Calculated properties

When an O atom (bonded to 1 Ga and 3 Zn; 3.43 Å from the defect) at an O vacancy (charge +2; the missing O was bonded to 1 In, 1 Ga and 2 Zn; nearest metals Ga at 2.1 Å, Zn at 2.4 Å, In at 2.6 Å, Zn at 2.8 Å and In at 3.1 Å) in amorphous mixed oxide of indium, gallium and zinc in the atomic proportions 2:1:2 is calculated with r2SCAN meta-GGA (remark: such values missed their lab check; a learned potential made the glass; includes a lasting rearrangement of the glass), the quadrupole coupling C_Q of ¹⁷O is 1.59 MHz and the field-gradient asymmetry η is 0.66.
When an O atom (bonded to 2 Ga and 1 Zn; 3.32 Å from the defect) at interstitial H (charge -1; as H on metal; nearest metals Ga at 1.6 Å, Zn at 1.8 Å, Ga at 3.0 Å, Ga at 3.1 Å and Ga at 3.2 Å) in amorphous gallium zinc oxide with an atomic Ga:Zn ratio of 2:1 is calculated with HSE06 on r2SCAN geometries (remark: such values missed their lab check; a learned potential made the glass; usually not the lowest form at this charge; includes a lasting rearrangement of the glass), the quadrupole coupling C_Q of ¹⁷O is 4.69 MHz.
When an O atom (bonded to 2 Ga and 1 Zn; 3.21 Å from the defect) at an O vacancy holding two H (charge +2; as one H on metal and a hydroxyl; the missing O was bonded to 1 Ga and 2 Zn; nearest metals Ga at 1.7 Å, Zn at 2.1 Å, Zn at 2.1 Å, Zn at 2.9 Å and Zn at 3.8 Å) in amorphous gallium zinc oxide with an atomic Ga:Zn ratio of 1:1 is calculated with HSE06 on r2SCAN geometries (remark: such values missed their lab check; a learned potential made the glass), the quadrupole coupling C_Q of ¹⁷O is 4.97 MHz.
We ran LAK on r2SCAN geometries on an O atom (bonded to 3 Ga; 3.89 Å from the defect) at interstitial H (charge +1; as a hydroxyl; nearest metals Ga at 2.4 Å, Ga at 2.5 Å, Ga at 2.5 Å, Ga at 2.6 Å and Ga at 3.0 Å) in amorphous-phase Ga<sub>2</sub>O<sub>3</sub> (remark: such values missed their lab check; a learned potential made the glass) and found that its quadrupole coupling C_Q of ¹⁷O is 6.81 MHz.
When an O atom (bonded to 1 In and 2 Ga; 2.81 Å from the defect) at an O vacancy holding two H (charge +2; as one H on metal and a hydroxyl; the missing O was bonded to 2 In and 1 Ga; nearest metals Ga at 1.8 Å, In at 2.1 Å, In at 2.5 Å, Ga at 2.9 Å and Zn at 3.1 Å) in amorphous mixed oxide of indium, gallium and zinc in the atomic proportions 2:3:1 is calculated with LAK on r2SCAN geometries (remark: such values missed their lab check; a learned potential made the glass), the quadrupole coupling C_Q of ¹⁷O is 5.33 MHz.
We ran r2SCAN with semicore states on an O atom (bonded to 2 In and 2 Ga at 1.90 to 2.62 Å) in amorphous In-Ga-Zn oxide (In:Ga:Zn = 3:1:1) (defect-free, quenched sample 7) (remark: such values missed their lab check; a learned potential made the glass) and found that its quadrupole coupling C_Q of ¹⁷O is 4.80 MHz.
When an O atom (bonded to 3 In and 1 Zn; 3.56 Å from the defect) at an O vacancy (charge +2; the missing O was bonded to 4 In; nearest metals In at 2.4 Å, In at 2.4 Å, In at 2.7 Å, In at 2.9 Å and Zn at 3.6 Å) in amorphous indium zinc oxide with an atomic In:Zn ratio of 2:1 is calculated with r2SCAN meta-GGA (remark: such values missed their lab check; a learned potential made the glass), the quadrupole coupling C_Q of ¹⁷O is 3.00 MHz and the field-gradient asymmetry η is 0.27.
We ran r2SCAN with semicore states on an O atom (bonded to 3 In at 2.03 to 2.15 Å) in amorphous indium zinc oxide with an atomic In:Zn ratio of 5:1 (defect-free, quenched sample 3) (remark: such values missed their lab check; a learned potential made the glass) and found that its quadrupole coupling C_Q of ¹⁷O is 5.23 MHz.
We ran r2SCAN with semicore states on an O atom (bonded to 4 Zn at 1.92 to 2.07 Å) in amorphous indium zinc oxide with an atomic In:Zn ratio of 1:2 (defect-free, quenched sample 5) (remark: such values missed their lab check; a learned potential made the glass) and found that its quadrupole coupling C_Q of ¹⁷O is -1.48 MHz.
We ran r2SCAN meta-GGA on an O atom (neighbours Ga at 1.87 Å (which has 4 O), Ga at 1.90 Å (4 O), Ga at 2.03 Å (3 O); 2.57 Å from the defect) at an O vacancy holding one H (charge -1; as H on metal; the missing O was bonded to 1 In and 2 Ga; nearest metals In at 1.9 Å, Ga at 2.0 Å, Ga at 2.8 Å, Ga at 3.5 Å and Ga at 3.6 Å) in amorphous indium gallium oxide with an atomic In:Ga ratio of 1:5 (remark: such values missed their lab check; a learned potential made the glass; it may ionize in a larger cell; metals trap two of the electrons, and in HSE06 such forms are almost never as stable as charge +1) and found that its quadrupole coupling C_Q of ¹⁷O is 4.85 MHz and its field-gradient asymmetry η is 0.44.
We ran r2SCAN meta-GGA on an O atom (bonded to 1 In, 1 Ga and 1 Zn; 3.59 Å from the defect) at an O vacancy (charge 0; the missing O was bonded to 1 Ga and 2 Zn; nearest metals Zn at 1.6 Å, Ga at 1.6 Å, Zn at 2.1 Å, Zn at 3.3 Å and Ga at 3.3 Å) in amorphous mixed oxide of indium, gallium and zinc in the atomic proportions 1:1:2 (remark: such values missed their lab check; a learned potential made the glass; includes a lasting rearrangement of the glass) and found that its quadrupole coupling C_Q of ¹⁷O is 5.81 MHz and its field-gradient asymmetry η is 0.61.
When an O atom (bonded to 3 Ga; 3.02 Å from the defect) at interstitial H (charge -1; as a hydroxyl; nearest metals Zn at 2.7 Å, Ga at 2.7 Å, Ga at 2.9 Å, In at 2.9 Å and Ga at 3.2 Å) in amorphous mixed oxide of indium, gallium and zinc in the atomic proportions 1:3:2 is calculated with HSE06 on r2SCAN geometries (remark: such values missed their lab check; a learned potential made the glass; metals trap two of the electrons, and in HSE06 such forms are almost never as stable as charge +1), the quadrupole coupling C_Q of ¹⁷O is 5.99 MHz.
When an O atom (bonded to 2 In and 1 Ga; 3.08 Å from the defect) at an O vacancy holding one H (charge +1; as H on metal; the missing O was bonded to 2 In and 2 Zn; nearest metals Zn at 1.9 Å, Zn at 2.0 Å, In at 2.2 Å, In at 2.4 Å and Ga at 3.3 Å) in amorphous mixed oxide of indium, gallium and zinc in the atomic proportions 5:1:3 is calculated with HSE06 on r2SCAN geometries (remark: such values missed their lab check; a learned potential made the glass), the quadrupole coupling C_Q of ¹⁷O is 3.31 MHz.
When an O atom (bonded to 2 In, 1 Ga and 1 Zn; 3.04 Å from the defect) at an O vacancy with one H 3.6 Å away (charge -1; as H on metal; the missing O was bonded to 2 In, 1 Ga and 1 Zn; the metals nearest to the vacant site are Zn at 1.8 Å, In at 1.8 Å, Zn at 2.5 Å, In at 2.7 Å and In at 3.5 Å) in amorphous mixed oxide of indium, gallium and zinc in the atomic proportions 4:1:1 is calculated with HSE06 on r2SCAN geometries (remark: such values missed their lab check; a learned potential made the glass; it may ionize in a larger cell; metals trap two of the electrons, and in HSE06 such forms are almost never as stable as charge +1), the quadrupole coupling C_Q of ¹⁷O is 2.29 MHz.
When an O atom (bonded to 2 In and 2 Ga; to 1 In and 2 Ga without the defect; 3.36 Å from the defect) at interstitial H (charge -1; as H on metal; nearest metals Ga at 1.6 Å, In at 2.0 Å, Ga at 2.7 Å, In at 2.7 Å and Ga at 3.3 Å) in amorphous indium gallium oxide with an atomic In:Ga ratio of 1:1 is calculated with LAK on r2SCAN geometries (remark: such values missed their lab check; a learned potential made the glass; usually not the lowest form at this charge), the quadrupole coupling C_Q of ¹⁷O is 4.27 MHz.
We ran r2SCAN with semicore states on an O atom (bonded to 3 Ga at 1.88 to 1.96 Å) in amorphous indium gallium oxide with an atomic In:Ga ratio of 1:2 (defect-free, quenched sample 5) (remark: such values missed their lab check; a learned potential made the glass) and found that its quadrupole coupling C_Q of ¹⁷O is 4.58 MHz.
When an O atom (bonded to 3 Ga at 1.83 to 1.92 Å) (the highest in coupling of 3 such) in amorphous gallium zinc oxide with an atomic Ga:Zn ratio of 5:1 (defect-free, quenched sample 6) is calculated with r2SCAN with semicore states (remark: such values missed their lab check; a learned potential made the glass), the quadrupole coupling C_Q of ¹⁷O is 6.11 MHz.
We ran LAK on r2SCAN geometries on an O atom (bonded to 1 In, 1 Ga and 1 Zn; 2.61 Å from the defect) at interstitial H (charge -1; as H on metal; nearest metals In at 1.8 Å, In at 2.2 Å, Zn at 2.8 Å, In at 3.2 Å and Ga at 3.4 Å) in amorphous mixed oxide of indium, gallium and zinc in the atomic proportions 3:2:1 (remark: such values missed their lab check; a learned potential made the glass; usually not the lowest form at this charge) and found that its quadrupole coupling C_Q of ¹⁷O is 5.46 MHz.
We ran LAK on r2SCAN geometries on an O atom (bonded to 1 In and 3 Zn; 3.19 Å from the defect) at an O vacancy (charge 0; the missing O was bonded to 2 In and 2 Zn; nearest metals Zn at 1.7 Å, In at 1.9 Å, In at 2.3 Å, Zn at 2.3 Å and Zn at 2.9 Å) in amorphous indium zinc oxide with an atomic In:Zn ratio of 1:5 (remark: such values missed their lab check; a learned potential made the glass; it may ionize in a larger cell) and found that its quadrupole coupling C_Q of ¹⁷O is -2.11 MHz.
When an O atom (neighbours In at 2.16 Å (which has 5 O), In at 2.19 Å (5 O), In at 2.24 Å (5 O); 2.52 Å from the defect) at an O vacancy with one H 3.3 Å away (charge -1; as H on metal; the missing O was bonded to 3 In; the metals nearest to the vacant site are In at 1.4 Å, In at 1.9 Å, In at 2.3 Å, In at 3.1 Å and In at 3.8 Å) in amorphous In2O3 is calculated with LAK on r2SCAN geometries (remark: such values missed their lab check; a learned potential made the glass; metals trap two of the electrons, and in HSE06 such forms are almost never as stable as charge +1), the quadrupole coupling C_Q of ¹⁷O is 4.11 MHz and the field-gradient asymmetry η is 0.57.
We ran r2SCAN with semicore states on an O atom (bonded to 4 Zn at 1.92 to 2.03 Å) in amorphous gallium zinc oxide with an atomic Ga:Zn ratio of 1:5 (defect-free, quenched sample 3) (remark: such values missed their lab check; a learned potential made the glass) and found that its quadrupole coupling C_Q of ¹⁷O is 1.65 MHz.
When an O atom (bonded to 3 Zn; 2.06 Å from the defect) at interstitial H (charge -1; as a hydroxyl; nearest metals Zn at 2.4 Å, Zn at 2.4 Å, Zn at 2.7 Å, Zn at 2.9 Å and Ga at 3.3 Å) in amorphous gallium zinc oxide with an atomic Ga:Zn ratio of 1:2 is calculated with r2SCAN meta-GGA (remark: such values missed their lab check; a learned potential made the glass; metals trap two of the electrons, and in HSE06 such forms are almost never as stable as charge +1; includes a lasting rearrangement of the glass), the quadrupole coupling C_Q of ¹⁷O is 3.49 MHz and the field-gradient asymmetry η is 0.30.
When an O atom (bonded to 2 In and 2 Zn at 2.03 to 2.20 Å) in amorphous indium zinc oxide with an atomic In:Zn ratio of 1:1 (defect-free, quenched sample 7) is calculated with LAK on r2SCAN geometries (remark: such values missed their lab check; a learned potential made the glass), the quadrupole coupling C_Q of ¹⁷O is -2.50 MHz.
We ran HSE06 on r2SCAN geometries on an O atom (bonded to 2 In and 1 Ga; 2.59 Å from the defect) at an O vacancy holding one H (charge -1; as H on metal; the missing O was bonded to 1 In and 2 Ga; nearest metals In at 1.7 Å, Ga at 1.9 Å, Ga at 2.4 Å, In at 3.2 Å and Ga at 3.4 Å) in amorphous indium gallium oxide with an atomic In:Ga ratio of 2:1 (remark: such values missed their lab check; a learned potential made the glass; it may ionize in a larger cell; metals trap two of the electrons, and in HSE06 such forms are almost never as stable as charge +1) and found that its quadrupole coupling C_Q of ¹⁷O is 5.32 MHz.
When an O atom (bonded to 2 In and 1 Zn; 3.75 Å from the defect) at an O vacancy holding two H (charge +2; as one H on metal and a hydroxyl; the missing O was bonded to 4 In; nearest metals In at 2.2 Å, In at 2.2 Å, In at 2.5 Å, Zn at 3.0 Å and In at 3.1 Å) in amorphous mixed oxide of indium, gallium and zinc in the atomic proportions 2:1:3 is calculated with LAK on r2SCAN geometries (remark: such values missed their lab check; a learned potential made the glass; includes a lasting rearrangement of the glass), the quadrupole coupling C_Q of ¹⁷O is -3.48 MHz.
We ran r2SCAN meta-GGA on an O atom (bonded to 1 Ga and 2 Zn; 3.65 Å from the defect) at an O vacancy holding one H (charge +1; as H on metal; the missing O was bonded to 1 In, 1 Ga and 1 Zn; nearest metals Ga at 1.8 Å, Zn at 2.3 Å, In at 2.6 Å, Ga at 3.2 Å and Zn at 3.3 Å) in amorphous In-Ga-Zn oxide (In:Ga:Zn = 1:2:1) (remark: such values missed their lab check; a learned potential made the glass) and found that its quadrupole coupling C_Q of ¹⁷O is 5.16 MHz and its field-gradient asymmetry η is 0.17.
When an O atom (bonded to 2 Ga and 1 Zn; 3.32 Å from the defect) at interstitial H (charge -1; as a hydroxyl; nearest metals Ga at 2.5 Å, In at 2.7 Å, In at 2.8 Å, In at 3.2 Å and Ga at 3.2 Å) in amorphous mixed oxide of indium, gallium and zinc in the atomic proportions 1:4:1 is calculated with HSE06 on r2SCAN geometries (remark: such values missed their lab check; a learned potential made the glass; metals trap two of the electrons, and in HSE06 such forms are almost never as stable as charge +1), the quadrupole coupling C_Q of ¹⁷O is 4.05 MHz.
We ran HSE06 on r2SCAN geometries on an O atom (bonded to 4 In; 3.35 Å from the defect) at interstitial H (charge +1; as a hydroxyl; nearest metals Ga at 2.5 Å, In at 2.5 Å, In at 2.6 Å, In at 2.6 Å and In at 3.1 Å) in amorphous In-Ga oxide (In:Ga = 3:1) (remark: such values missed their lab check; a learned potential made the glass) and found that its quadrupole coupling C_Q of ¹⁷O is 3.52 MHz.
When an O atom (bonded to 1 Ga and 3 Zn; 3.43 Å from the defect) at an O vacancy with one H 3.4 Å away (charge -1; as H on metal; the missing O was bonded to 3 In and 1 Ga; the metals nearest to the vacant site are Ga at 1.5 Å, Zn at 1.9 Å, Ga at 2.2 Å, Zn at 3.2 Å and Ga at 3.3 Å) in amorphous-phase InGaZnO<sub>4</sub> is calculated with HSE06 on r2SCAN geometries (remark: such values missed their lab check; a learned potential made the glass; metals trap two of the electrons, and in HSE06 such forms are almost never as stable as charge +1), the quadrupole coupling C_Q of ¹⁷O is -2.51 MHz.
When an O atom (bonded to 1 In and 3 Zn at 1.98 to 2.13 Å) in amorphous indium zinc oxide with an atomic In:Zn ratio of 1:3 (defect-free, quenched sample 5) is calculated with LAK on r2SCAN geometries (remark: such values missed their lab check; a learned potential made the glass), the quadrupole coupling C_Q of ¹⁷O is -3.52 MHz.